At the r²SCAN level, lead(II) oxide (space group P2₁3, cubic) (lattice parameters set to SnO values) shows an average nearest-neighbor distance of 2.260 Å and a Pb-site bond length averaged over the 3 nearest neighbours of 2.260 Å.